formula  space group  theory  work function [eV]
La2SnSb2Te3(001)  #129  r²SCAN+rVV10  4.5